DFT results

Formula & Space group & Case & Functional & Density of states N(E) averaged over approximately E$_{F}$ ± 0.4 eV [states/eV per atom] \\
\hline
Zn2Pt19Ag15 & Cm & far pair & HSE06 & 0.514 \\